Calculated properties

ScHf$_{2}$Nb (Pmm2), biaxial ε$_{∥}$ = +0.75%, (001) plane by MACE-MPA-0 (machine-learned potential) => strain energy per atom 1.228 meV atom⁻¹, average in-plane stress (tensile positive) 1.235 GPa
CuPt-ordered InGaP$_{2}$ (R3m), (0001) biaxial strain, ε$_{∥}$ = +2%, ε$_{⊥}$ = 0 by GFN1-xTB (tight binding) => strain energy per atom 9.427 meV atom⁻¹, average in-plane stress (tensile positive) 2.987 GPa
Sn$_{2}$Sb$_{2}$Te$_{5}$ (R3m), biaxial ε$_{∥}$ = -1%, (0001) plane by rev-vdW-DF2 => strain energy per atom 1.275 meV atom⁻¹, average in-plane stress (tensile positive) -0.620 GPa
Pb2HfTiO6 (I4/m), +3% uniaxial strain along [100] by MACE-MPA-0 (machine-learned potential) => strain energy per atom 6.763 meV atom⁻¹, uniaxial stress (tension positive) 5.379 GPa
W$_{2}$MoSi$_{6}$ (C2/m), biaxial ε$_{∥}$ = +0.75%, (001) plane by PET-MAD-S 1.6 (machine-learned potential) => strain energy per atom 2.261 meV atom⁻¹, average in-plane stress (tensile positive) 3.481 GPa
indium phosphide, (001) biaxial strain, ε$_{∥}$ = +3%, ε$_{⊥}$ = 0 by PBE+D3(BJ) => strain energy per atom 19.24 meV atom⁻¹, average in-plane stress (tensile positive) 3.733 GPa
BiSn (Fm-3m), [110] axis strained uniaxially by -1% by PET-OMAD-S (machine-learned potential) => strain energy per atom 0.390 meV atom⁻¹, uniaxial stress (tension positive) -0.397 GPa
cubic SrTiO3 (Pm-3m), +2% biaxial strain in the (111) plane, other dimensions held by rigid-ion Morse (force field) => strain energy per atom 12.01 meV atom⁻¹, average in-plane stress (tensile positive) 7.596 GPa
CrSi2 (P6422), -0.75% biaxial strain in the (0001) plane by PBEsol => strain energy per atom 1.918 meV atom⁻¹, average in-plane stress (tensile positive) -3.549 GPa
MnFeCo$_{6}$ (P4/mmm), uniaxial ε_[110] = -2.4%, ε$_{⊥}$ = 0 by MACE-MPA-0 (machine-learned potential) => strain energy per atom 5.759 meV atom⁻¹, uniaxial stress (tension positive) -7.197 GPa
W$_{3}$MoO$_{12}$ (P4), biaxial ε$_{∥}$ = -1%, (001) plane by PBEsol => strain energy per atom 1.594 meV atom⁻¹, average in-plane stress (tensile positive) -1.583 GPa
BaSrZr2O6 (Imm2), -3% biaxial strain in the (010) plane by SevenNet-l3i5+D3(BJ) (machine-learned potential) => strain energy per atom 29.69 meV atom⁻¹, average in-plane stress (tensile positive) -11.29 GPa